PBE0-D3(BJ)//ωB97X-D3(BJ) gives gaseous Mo(SiH3O)(OH)I2 (remark: the singlet is spin-contaminated, so the true gap may be twice this) an E(singlet) − E(triplet) of 32.8 kJ/mol.

r2SCAN+rVV10 gives a polar o-phase (Pca21) ZrO2 (011) film with 6 layers of metal ions and vacuum on both sides (polar axis c, with 1 × (OH⁻ added on the positive face and H⁺ added on the negative face) per 38 Å² cell) (remark: not checked against measurements) an effective coordination number in cation layer 1, counted from the positively polarized surface of 5.6, an effective coordination number in cation layer 2, counted from the positively polarized surface of 6.5, an effective coordination number in cation layer 3, counted from the positively polarized surface of 6.8, an effective coordination number in cation layer 4, counted from the positively polarized surface of 6.6, an effective coordination number in cation layer 5, counted from the positively polarized surface of 6.8 and an effective coordination number in cation layer 6, counted from the positively polarized surface of 5.3.

r2SCAN (VASP) gives substitutional B on the Si site at the (111) intrinsic stacking fault in Si [Fd-3m] (charge -1) (remark: not checked against measurements; may be wrong, to judge by measurements) a segregation energy at the site closest to the fault plane (negative = bound) of 0.061 eV and a segregation energy at the lowest-energy site near the fault (negative = bound) of 0.002 eV.

transition-state theory on optB88-vdW//r2SCAN+rVV10 gives bis(acetylacetonato)dicarbonylruthenium adsorbed on a full inhibitor layer of (dimethylamino)trimethylsilane (bound by SiMe3(NMe2) → SiC5H14N* + ½ H2; 1.9 per nm²), less one molecule per cell, on bare (0001) face of ruthenium (1.57 nm² cell) (remark: not checked against measurements; with estimated vibrations) an Arrhenius Ea for molecular desorption at 250 °C of 2.42 eV, a log10(k_des/s⁻¹) for molecular desorption at 150 °C of -8.4, a log10(k_des/s⁻¹) for molecular desorption at 250 °C of -2.9 and a log10(k_des/s⁻¹) for molecular desorption at 350 °C of 0.8.